First-principles data

G0W0 from r2SCAN, before the exciton run on Be15Al4O21 in P31m finished: calculated G₀W₀ quasiparticle gap (excitonic effects neglected) = 10.61 eV
G0W0 from r2SCAN, before the exciton run on MgB4O7 in Ama2 finished: calculated G₀W₀ quasiparticle gap (excitonic effects neglected) = 10.68 eV
G0W0 from r2SCAN, before the exciton run on Mg3Si4(BF4)6F16 in P-3 finished: calculated G₀W₀ quasiparticle gap (excitonic effects neglected) = 14.02 eV
G0W0 from r2SCAN, before the exciton run on C6N4Se2Cl2 in P42/m finished: calculated G₀W₀ quasiparticle gap (excitonic effects neglected) = 1.91 eV